Calculated properties

We ran r2SCAN+D3(BJ) on Be$_2$Br$_3$Cl [Cm] and found that its reciprocal of the direction-averaged inverse hole effective mass is 3.251 m_0 and its enthalpy of mixing ΔH$_{mix}$ from the Ibam end members BeCl$_2$ and BeBr$_2$ is 2.472 meV/atom. We ran GGA-PBE on a neutral aluminum monovacancy (VAl) (next to 1 As and 3 Sb) in Al$_2$Ga$_2$As$_3$Sb [R3m] (32-atom cell) (remark: doubtful) and found that its total spin magnetic moment of the cell is 0.175 Bohr magnetons and its largest on-site spin moment is 0.029 Bohr magnetons.